Computed values

formula; space group; theory; result
RbLaNb₂O₇; Imma; r²SCAN shifted to the HSE06 gap; "refractive index along the a axis at 589 nm 2.05; refractive index n_b at 589 nm 2.08; refractive index along the c axis at 589 nm 2.07"
beta-zirconium nitride iodide; -; r²SCAN+rVV10 shifted to the HSE06 gap; "ordinary refractive index at 589 nm 2.79; refractive index along the c axis at 589 nm 2.78"
CuAl₃P₂Se₂; P-4m2; r²SCAN shifted to the HSE06 gap; "ordinary refractive index at 589 nm 2.74; refractive index along the c axis at 589 nm 2.81"
C₁₄H₁₅ClN₄O; P-1; r²SCAN+rVV10 shifted to the HSE06 gap; "refractive index n for 589 nm light polarised at 26° to the c axis 1.67; real part of the refractive index at 589 nm with the electric field 35° off the a axis 1.85; index of refraction at 589 nm along a principal axis tilted 34° from b 1.99"
RbKLiAs; R3m; r²SCAN+rVV10 shifted to the HSE06 gap; "ordinary refractive index at 589 nm 2.80; refractive index along the c axis at 589 nm 3.68"
K₃Sc₂USe₆; C2/m; r²SCAN+rVV10 shifted to the HSE06 gap; "index of refraction at 589 nm along a principal axis tilted 29° from b 1.97; real part of the refractive index at 589 nm with the electric field 29° off the a axis 2.09; refractive index approximately perpendicular to (001) at a wavelength of 589 nm 2.30"
CuCd₂V₂O₈; P-1; r²SCAN shifted to the HSE06 gap; "refractive index n for 589 nm light polarised at 44° to the c axis 2.01; index of refraction at 589 nm along a principal axis tilted 26° from b 2.10; real part of the refractive index at 589 nm with the electric field 14° off the a axis 2.18"
BaNdNpO₆; P-31c; r²SCAN shifted to the HSE06 gap; "ordinary refractive index at 589 nm 2.08; refractive index along the c axis at 589 nm 1.93"
Sr5N2Se2; C2/m; r²SCAN+rVV10 shifted to the HSE06 gap; "refractive index along a* (λ = 589 nm) 2.48; refractive index n_b at 589 nm 2.65; refractive index along the c axis at 589 nm 2.65"
CaGeSeO6; P-31c; r²SCAN shifted to the HSE06 gap; "ordinary refractive index at 589 nm 1.86; refractive index along the c axis at 589 nm 1.81"
RuSi₄P₄; P1; r²SCAN shifted to the HSE06 gap; "refractive index n for 589 nm light polarised at 24° to the c axis 3.92; n(589 nm, E nearly ⊥ ac) 3.98; real part of the refractive index at 589 nm with the electric field 44° off the a axis 4.06"
(Cl₂)(AsF₆); C2/m; r²SCAN+rVV10 shifted to the HSE06 gap; "refractive index n for 589 nm light polarised at 24° to the c axis 1.58; real part of the refractive index at 589 nm with the electric field 11° off the a axis 2.42; refractive index n_b at 589 nm 2.80"
Rb₂Se₂; P-62m; r²SCAN+rVV10 shifted to the HSE06 gap; "ordinary refractive index at 589 nm 1.83; refractive index along the c axis at 589 nm 2.20"
Cs₃Ce₂AcTe₆; C2/m; r²SCAN+rVV10 shifted to the HSE06 gap; "index of refraction at 589 nm for light polarized perpendicular to the ab-plane 2.24; refractive index along the a axis at 589 nm 2.35; refractive index n_b at 589 nm 2.35"
K₂LaCeO₄; P2/m; r²SCAN+U shifted to the HSE06 gap; "index of refraction at 589 nm for light polarized perpendicular to the ab-plane 1.80; refractive index n_b at 589 nm 1.90; refractive index along the a axis at 589 nm 1.90"
C15H21NO3; P21; r²SCAN+rVV10 shifted to the HSE06 gap; "refractive index n_b at 589 nm 1.69; index of refraction at 589 nm for light polarized perpendicular to the ab-plane 1.69; refractive index along the a axis at 589 nm 1.79"